DFT results

r²SCAN run on trigonal AlYTeO₆ [P3̄1c] finished: mean phonon frequency (Y) = 172 cm-1, mean phonon frequency (Al) = 423 cm-1, mean phonon frequency (Te) = 269 cm-1, mean phonon frequency (O) = 486 cm-1